First-principles data

La4NAsSb2 (P2/m, monoclinic) was studied in LDA, where its mean atomic volume equals 27.5 Å3/atom.